Computed values

VNi6Bi [P4/mmm], -3% biaxial strain in the (001) plane
functional: WC
density of states within about 0.2 eV of the Fermi energy: 0.786 states/eV per atom

Ca₂AsPS₆ [R3, rhombohedral], +1% biaxial strain in the (0001) plane, other dimensions held
functional: r²SCAN+D3(BJ)
lowest optical phonon frequency at Γ (imaginary shown as negative): 39.83 cm^-1

orthorhombic PbCsBr₃ [Pnma, orthorhombic]
functional: r2SCAN
theoretical Eg: 3.28 eV

intermetallic Ta₅Bi [Cmmm, orthorhombic]
functional: HSE06
theoretical Eg: 0.00 eV

Ti₂Fe₃P₂ (titanium iron phosphide) [R3m, rhombohedral]
functional: PBEsol
volume per atom: 11.7 A^3/atom

Mg2GeO4 [Imma], on the lattice of Mg2SiO4
functional: GW (G0W0 from PBEsol)
theoretical Eg: 6.20 eV
measured: Mg2GeO4 (spinel, Fd-3m): optical gap 5.1 eV (film, spectroscopic ellipsometry)

ZnSr₂O₂Cl₂ [I4/mmm, tetragonal]
functional: optB86b-vdW
directional harmonic mean hole mass ⟨1/mh*⟩⁻¹: 0.733 m₀

Fe₄Y₂Si₃Ge [Amm2, orthorhombic]
functional: PET-OMat-S (machine-learned potential)
VRH shear modulus G: 72.65 GPa
E_Hill: 184.3 GPa
Γ-point frequency of the computational cell's topmost phonon branch: 415.2 cm^-1
E_mix (ref. YFe₂Ge₂ and YFe₂Si₂, both I4/mmm): 1.711 meV atom⁻¹
Hill-averaged Poisson ratio: 0.268
longitudinal acoustic velocity (polycrystalline average): 6.129 km s⁻¹

HfSnSi₂O₈ [Cmm2, orthorhombic]
functional: LDA
remark: doubtful: it includes the strain energy of another functional's geometry
ΔEf: -2.91 eV/atom

CdAs₂ (cadmium arsenide) [I4₁22, tetragonal], -1.5% uniaxial strain along [110]
functional: HSE06
theoretical direct band gap: 1.466 eV
energy difference ΔE with respect to the unstrained lattice: 1.224 meV atom⁻¹
uniaxial normal stress (compression negative): -1.013 GPa

Sc₃As₂Se [Immm, orthorhombic]
functional: MACE-MPA-0 (machine-learned potential)
lowest optical phonon frequency at Γ (imaginary shown as negative): 100.6 cm^-1

GaCuNaBO₄ [I4̄, tetragonal], on the lattice of CuAgGaBO4
functional: r2SCAN
remark: without LO-TO splitting
highest optical phonon frequency at Γ: 840 cm^-1

RbKZnSn [P21/m], +3.6% biaxial strain in the (001) plane
functional: CHGNet 0.3.0+D3(BJ) (machine-learned potential)
remark: doubtful: it relaxed to a cell whose proportions differ from the given one's by over 8%; without LO-TO splitting
highest optical phonon frequency at Γ: 180 cm^-1

InGa₂AlP₄ (indium gallium aluminum phosphide) [P3m1, trigonal]
functional: PBEsol
theoretical direct band gap: 0.996 eV

WTiSSe₃ [P3m1, trigonal]
functional: r²SCAN+rVV10
ΔEf: -0.96 eV/atom

AlZn₂AgS₃O [Cm, monoclinic]
functional: r2SCAN
ΔEf: -1.13 eV/atom